compound, space group, case, method, formation energy E_f [eV]
Mn3GaVSe8, R3m, "neutral Ga-on-Se antisite (next to 3 Mn), 26-atom cell, from the pure elements", PET-OMat-S (machine-learned potential), 1.5